compound  space group  system  theory  remark  result
TiSi2  Cmcm  Si vacancy defect, 4c silicon site, first neighbor another silicon atom 2.51 Å away  r²SCAN + defect scattering theory  not checked against measurements  average residual resistivity per at.% over crystal directions, dilute limit 42.3 μΩ cm per at.%; Δρ_0,a/c in the dilute limit 19.2 μΩ cm per at.%; residual resistivity increase per at.% of defects along [010], dilute limit 89.6 μΩ cm per at.%; specific residual resistivity along the c axis (dilute limit) 18.0 μΩ cm per at.%
Br-adsorbed Si(100) (θ = 3.4 Br/nm², clean starting surface: p(2×2), buckled dimers)  -  reaction 1/2 Br2(g) → Br(surface), surface area of 1.18 nm² per cell  HSE06//r²SCAN+rVV10  r2SCAN+rVV10 missed its lab check on metals  mean reaction energy between zero coverage and this coverage -2.29 eV; average ΔE of reaction over the coverage range from 1.7 per nm² to the present coverage -2.29 eV
reaction Ru(dmpd)* + O* → Ru(CH3C(CH)CHC(CH2)CH3)* + OH* on Ru(10-15)  -  dmpd: 2,4-dimethylpentadienyl  harmonic transition-state theory on rev-vdW-DF2  this method missed its lab check on barriers  common logarithm of the rate constant of the forward reaction in s⁻¹ per site, at 200 °C and unit coverages -3.7; common logarithm of the rate constant of the forward reaction in s⁻¹ per site, at 300 °C and unit coverages -0.8; common logarithm of the rate constant of the forward reaction in s⁻¹ per site, at 400 °C and unit coverages 1.2; log10 k_b (s⁻¹ per site, unit coverages) at 300 °C -1.8
CsCl-type TiOs  -  relaxed using the r2SCAN functional  LAK  -  specific Sharvin conductance, (001) plane 0.278 ×10¹⁵ S/m²; specific Sharvin conductance, (110) plane 0.280 ×10¹⁵ S/m²; specific Sharvin conductance, (111) plane 0.281 ×10¹⁵ S/m²
O diffusion along the Σ3(111)[1-10] symmetric tilt GB in fcc Cu  -  -  DFT-r2SCAN  this method missed its lab check  energy barrier for interstitial oxygen migration parallel to [1-10] 0.65 eV; energy barrier for interstitial oxygen migration parallel to [11-2] 0.65 eV
aqueous speciation reaction [VO(OH)3] + HF = [VOF(OH)2] + H2O  -  -  DLPNO-CCSD(T)/CBS//B3LYP-D4 plus ωB97M-V/SMD solvation with no outer waters  not checked against measurements, and ωB97M-V/SMD's mean absolute error on binding constants is 8.1 log units; a large T1 diagnostic  log K_eq at 25 °C 5.0
one HF molecule on free-standing graphene with a six-atom hole (one ring) whose 6 rim atoms are replaced by N  -  at the transition state for passing through  r²SCAN+rVV10  -  centre-of-mass height above the mid-plane of the sheet 0.02 Å; in-plane distance from the molecule's centre of mass to the defect centre 0.13 Å; acute angle between the line from the molecule's F to its H and the sheet's normal 90 degrees; q_Bader(molecule) -0.06 e; smallest separation between hydrogen in the molecule and nitrogen in the sheet 1.81 Å; F-H bond length in the molecule 0.947 Å
tetragonal BaTiO3  P4mm  Nb on Ti's site, with the pure elements as reservoirs  rev-vdW-DF2 with HSE06 band edges  the perfect host is probably unstable at 0 K; not checked against measurements  formation energy (E_F = E_g/2) -0.09 eV; most stable charge state with the Fermi level at midgap 1 e
gas-phase electron-impact dissociative ionization e + TaCl2Br2 → TaCl2Br⁺ + Br + 2e  -  -  PBE0-D3(BJ)//ωB97X-D3(BJ)  not checked against measurements  thermochemical threshold at 0 K 11.21 eV
β-Si3N4(0001) with 6.0 NH2 and 6.0 NH per nm²  -  band of the symmetric N-H stretch of weakly hydrogen-bonded NH2 bonded to Si (one mode per cell) at the reacting site before the step N-H* + SiH2I2 → N-SiH2I* + HI, 1.5 nm² cell  r²SCAN+rVV10  -  average length of the stretching bonds 1.011 Å; k_∥ (Cartesian, interatomic, along the bond) 41.9 eV/Å²; hydrogen-to-nitrogen distance in the hydrogen bond 2.24 Å
gas-phase DEA reaction HfF4(CO) + e⁻ → HfF3(CO) + F⁻  -  -  r²SCAN-D4//ωB97X-D3(BJ)  not checked against measurements  thermochemical threshold at 0 K 3.04 eV
Ru(0001) (clean) vs. a-SiO2 (4.1 OH nm⁻²)  -  initial uptake of bis(2,4-dimethylpentadienyl)ruthenium after the inhibitor bis(dimethylamino)dimethylsilane (100 Pa; a full layer wherever it stays), precursor pressure at the surface 10 Pa  transition-state theory on optB88-vdW//r²SCAN+rVV10 (no better than guessing on published processes)  r2SCAN+rVV10 missed its lab check on sticking probabilities; first steps on ideal surfaces, not a film's selectivity; one patch of a glass that a learned potential made; the slab has a lower form; this approach missed its lab check on selectivity; uptake on Ru(0001) may be too high; uptake on SiO2 is rough  log10(R_Ru(0001)/R_SiO2) for uptake at 150 °C -4.1; log10(R_Ru(0001)/R_SiO2) for uptake at 250 °C -4.1; log10(R_Ru(0001)/R_SiO2) for uptake at 350 °C -3.6